Computed values

formula	case	functional	remark	result
hydrogen outdiffusion at the molybdenum (100) surface	1.3 H nm⁻², initial state: lowest-energy site 2.15–4.3 Å deep, final state: lowest-energy site ≤ 2.15 Å deep	BEEF-vdW on rescaled rev-vdW-DF2 geometries	the same calculation in rev-vdW-DF2 missed its lab check	overall activation energy (no ZPE) 0.36 eV
fluorinated (-111) facet of m-HfO2 carrying 18.3 F per square nanometre	ligand transfer F* + AlCl2(CH3) → Cl* + AlFCl(CH3), which hands Cl to a top Hf atom (originally bonded to 5 F and 3 O), 1.31 nm² surface cell	HSE06-D3(BJ)//r2SCAN+rVV10	r2SCAN+rVV10 missed its lab check on barriers; a higher saddle may lie on the way; a lower path may exist; a more strongly bound state lies off this path; other bonds change too; the barrier may be largely the molecule's release from another site; the starting site has a lower form; the surface is metastable, as it has a lower form	overall energy barrier, desorption included (largest energy rise from any state to any later state) 1.92 eV
F-covered Ru(10-10) (9.8 F atoms per nm² on the terrace)	etch step *RuO2 + *F → RuO2F(g) (the Ru is an adatom, and takes F from the terrace), 0.92 nm² surface cell	rev-vdW-DF2//r2SCAN+rVV10	not checked against measurements; its electronic state is in doubt; r2SCAN+rVV10's magnetism here may be an artefact; the open-shell product is less sure	overall energy barrier, desorption included (largest energy rise from any state to any later state) 4.03 eV
α-cristobalite SiO2(101) with a single-silanol density of 4.9 nm⁻²	reaction O-H* + Ta(NtBu)(NEtMe)3 → O-Ta(NtBu)(NEtMe)2* + HNEtMe (first ligand exchange), 1.63 nm² supercell	HSE06-D3(BJ)//r2SCAN+rVV10	r2SCAN+rVV10 missed its lab check on barriers; no saddle was found; the barrier from the intact adsorbed state is unknown	overall activation energy (maximum energy increase from any state to any later state, including desorption) 0.36 eV
TiO2(110) (rutile, fluorinated, terminal F: 5.2 nm⁻², bridging F: 5.2 nm⁻²)	etch step *TiF + *O + HF(g) + H2O(g) → *TiF-F + *O-H + H2O(g) (HF splitting its H-F bond over TiF and O, with H2O as the proton's relay), 1.15 nm² surface cell	RPBE//r2SCAN+rVV10	not checked against measurements; a better way to the gas may need less; a higher saddle may lie on the way; sensitive to the slab's thickness; the saddle covers only a later part of the step; the surface is metastable, as it has a lower form	overall energy barrier, desorption included (largest energy rise from any state to any later state) 1.17 eV
silicon (100)-(2×1) with a single chlorine on each dimer atom	etch step (*Si)SiCl3 + F(g) → *Si• + SiCl3F(g) (F• breaking the last Si-Si back bond; once the site has reacted with 2 Cl2), 1.18 nm² surface cell	HSE06-D3(BJ)//r2SCAN+rVV10	this method missed its lab check on barriers; includes the strain of a crowded layer; no saddle was found; semilocal DFT tends to lower or remove radicals' barriers	overall energy barrier, desorption included (largest energy rise from any state to any later state) 0.39 eV